Simulation summary

| Formula | Case | Theory | Remark | Result |
|---|---|---|---|---|
| SiH3SiH2SiH2 adsorbed on the Si-terminated CoSi2(111) surface precovered with 16.1 Si atoms/nm² | 1.12 nm² of surface per periodic cell | rev-vdW-DF2 | - | shortest bond from adsorbate Si to surface Si 2.36 Å; longest Si-H bond length within the adsorbate 1.50 Å; longest Si-Si bond length within the adsorbate 2.36 Å |
| cyclo[CH(SiCl2)CHCHCHCH](ads) on NiSi2(111), Si-terminated | - | rev-vdW-DF2 | - | shortest bond from adsorbate Si to surface Si 2.30 Å; shortest bond from adsorbate C to surface Si 2.01 Å; longest Cl-Si bond length within the adsorbate 2.09 Å; Si-C bond length within the adsorbate 1.88 Å; longest C-C bond length within the adsorbate 1.56 Å |
| SiF2 on bare NiSi(010), Miller indices referred to the Pnma cell with b as the short axis | molecular adsorption, coverage 0.89 nm⁻² | vdW-DF2 | the thin slab distorts; the surface is metastable, as it has a lower form; at best metastable, as a reacted form is lower in r2SCAN+rVV10 | shortest bond from adsorbate Si to surface Si 2.38 Å |
| SiH3SiH2SiH2 adsorbed on tetragonal MoSi2(110) with mixed Mo/Si termination | - | rev-vdW-DF2 | a bond is so stretched that an adsorbate may be little more than its pieces | shortest bond from adsorbate Si to surface Si 2.41 Å; shortest bond from adsorbate Si to surface Mo 2.51 Å; shortest bond from adsorbate H to surface Mo 1.77 Å; longest Si-H bond length within the adsorbate 1.76 Å; longest Si-Si bond length within the adsorbate 2.68 Å |